Calculated properties

## hexagonal lead manganite [P63mc]
r2SCAN+U results
calculated density: 7.45 g cm⁻³

## tetragonal K8Tl3Nb2O6F9 [I4/mmm]
r2SCAN meta-GGA results
calculated density: 4.52 g cm⁻³
energy above the lowest-energy combination of other phases: 27 meV atom⁻¹
cohesive energy per atom: 4.44 eV per atom

## BiScSnO6 [P321]
r2SCAN+rVV10 results
calculated density: 7.02 g cm⁻³
energy above the lowest-energy combination of other phases: 70 meV atom⁻¹
cohesive energy per atom: 5.10 eV per atom

## Ni6PtSb [Fm-3m]
r2SCAN meta-GGA results
calculated density: 11.28 g cm⁻³
energy above the lowest-energy combination of other phases: 48 meV atom⁻¹

## hexagonal Hf9Si8N16 [P-62m]
r2SCAN meta-GGA results
calculated density: 8.28 g cm⁻³
energy above the lowest-energy combination of other phases: 121 meV atom⁻¹
cohesive energy per atom: 6.60 eV per atom
N(EF): 0.06 per eV per atom

## triclinic Zn12Sn5Si7N24 [P1]
r2SCAN+rVV10 results
calculated density: 5.78 g cm⁻³
energy above the lowest-energy combination of other phases: 22 meV atom⁻¹
cohesive energy per atom: 4.52 eV per atom

## rhombohedral K28H26O [R3m]
r2SCAN+rVV10 results
calculated density: 1.53 g cm⁻³
energy above the lowest-energy combination of other phases: 26 meV atom⁻¹
cohesive energy per atom: 1.96 eV per atom

## orthorhombic CrTi2N3 [Immm]
r2SCAN meta-GGA results
calculated density: 5.65 g cm⁻³
energy above the lowest-energy combination of other phases: 35 meV atom⁻¹
cohesive energy per atom: 6.08 eV per atom
N(EF): 0.34 per eV per atom

## Ca3GeO4(O2) [Pnma]
r2SCAN+rVV10 results
calculated density: 3.56 g cm⁻³
energy above the lowest-energy combination of other phases: 37 meV atom⁻¹
cohesive energy per atom: 5.39 eV per atom

## orthorhombic ReAsS [Pmn21]
r2SCAN meta-GGA results
calculated density: 9.89 g cm⁻³
energy above the lowest-energy combination of other phases: 106 meV atom⁻¹
cohesive energy per atom: 4.77 eV per atom
N(EF): 0.03 per eV per atom

## monoclinic Dy3NiPd [C2/m]
r2SCAN meta-GGA results
calculated density: 9.39 g cm⁻³
energy above the lowest-energy combination of other phases: -1 meV atom⁻¹
N(EF): 0.67 per eV per atom

## CrMoO4 [Cmmm]
r2SCAN+U results
calculated density: 5.54 g cm⁻³
energy above the lowest-energy combination of other phases: -13 meV atom⁻¹

## Ti4Al2Bi [Fmmm]
r2SCAN meta-GGA results
calculated density: 5.59 g cm⁻³
energy above the lowest-energy combination of other phases: 156 meV atom⁻¹
cohesive energy per atom: 4.24 eV per atom
N(EF): 0.68 per eV per atom

## hexagonal Ba3Pt2ZnSi3 [P-62m]
r2SCAN meta-GGA results
calculated density: 6.73 g cm⁻³
energy above the lowest-energy combination of other phases: 146 meV atom⁻¹
cohesive energy per atom: 4.39 eV per atom
N(EF): 0.99 per eV per atom

## monoclinic Co5Ga4Bi2 [C2/m]
r2SCAN meta-GGA results
calculated density: 9.40 g cm⁻³
energy above the lowest-energy combination of other phases: 103 meV atom⁻¹
cohesive energy per atom: 3.63 eV per atom
N(EF): 0.43 per eV per atom

## cubic Cs2NaGe3As [P213]
r2SCAN meta-GGA results
calculated density: 3.85 g cm⁻³
energy above the lowest-energy combination of other phases: 23 meV atom⁻¹
cohesive energy per atom: 2.77 eV per atom

## orthorhombic CuIn11W12O48 [Fmmm]
r2SCAN+U results
calculated density: 8.21 g cm⁻³
energy above the lowest-energy combination of other phases: 32 meV atom⁻¹

## monoclinic NaCa3CoO6 [C2]
r2SCAN meta-GGA results
calculated density: 3.35 g cm⁻³
energy above the lowest-energy combination of other phases: 238 meV atom⁻¹
cohesive energy per atom: 4.75 eV per atom

## CuAl3Si2O9 [Cm]
r2SCAN+U+rVV10 results
calculated density: 3.54 g cm⁻³
energy above the lowest-energy combination of other phases: 89 meV atom⁻¹

## orthorhombic Ba4GeO3 [Cmcm]
r2SCAN meta-GGA results
calculated density: 5.73 g cm⁻³
cohesive energy per atom: 4.79 eV per atom
N(EF): 0.04 per eV per atom

## hexagonal Zr2TcAl3 [P63/mmc]
r2SCAN meta-GGA results
calculated density: 5.75 g cm⁻³
energy above the lowest-energy combination of other phases: -21 meV atom⁻¹
cohesive energy per atom: 5.34 eV per atom
N(EF): 0.53 per eV per atom

## theta-aluminum fluoride
r2SCAN meta-GGA results
calculated density: 2.98 g cm⁻³
energy above the lowest-energy combination of other phases: 23 meV atom⁻¹
cohesive energy per atom: 5.40 eV per atom
observed: AlF3 (R-3c): cohesive energy = 5.35 eV per atom (heats of formation); AlF3 (trigonal, R-3c): density = 3.1 g/cm³

## GdY6ScSi8O28 [P1]
r2SCAN meta-GGA results
calculated density: 4.18 g cm⁻³
energy above the lowest-energy combination of other phases: 17 meV atom⁻¹
cohesive energy per atom: 6.87 eV per atom

## orthorhombic BaCd4Al12Te3Se6S12 [Fmm2]
r2SCAN meta-GGA results
calculated density: 3.60 g cm⁻³
energy above the lowest-energy combination of other phases: 48 meV atom⁻¹
cohesive energy per atom: 3.88 eV per atom